Within DFT-PBEsol, cubic WFeCoSi (F-43m, cubic) (on the lattice of NbFeCoSi) (remark: without LO-TO splitting) is found to have a highest zone-center phonon of 276 cm⁻¹.
Within hybrid DFT (HSE06), tetragonal MgNbCo2 (P4/mmm, tetragonal) (on the lattice of MgNbPt2) (remark: without LO-TO splitting) is found to have a highest zone-center phonon of 232 cm⁻¹.
cubic MgInGa4S8 (F-43m, cubic) (-3% uniaxial strain along [111]) was studied in CHGNet 0.3.0 (machine-learned potential) (remark: without LO-TO splitting), where its highest zone-center phonon equals 319 cm⁻¹.
NbCoGa2 (P4/mmm) (-2% uniaxial strain along [100]) was studied in DFT (r2SCAN) (remark: without LO-TO splitting), where its highest zone-center phonon equals 256 cm⁻¹.
TiSi3C4 (Pmm2) (+0.5% biaxial strain in the (001) plane) was studied in DFT-PBEsol (remark: without LO-TO splitting), where its highest zone-center phonon equals 823 cm⁻¹.
cubic Mn2CoAl (F-43m, cubic) (+1% uniaxial strain along [001], other dimensions held) was studied in DFT-PBEsol (remark: doubtful; without LO-TO splitting), where its highest zone-center phonon equals 376 cm⁻¹.
cubic TiAl3 (+1% uniaxial strain along [110], other dimensions held) was studied in PET-OMAD-S (machine-learned potential) (remark: without LO-TO splitting), where its highest zone-center phonon equals 335 cm⁻¹.
Within DFT-PBEsol, rhombohedral MgCdZn3Se5 (R3m, rhombohedral) (remark: without LO-TO splitting) is found to have a highest zone-center phonon of 314 cm⁻¹.